Computed values

crystal  space group  theory  volume per atom [Å³ per atom]
SnZnS2  P4/mmm  GGA-PBEsol  18.3
Zr3As  P63/mmc  GGA-PBEsol  19.5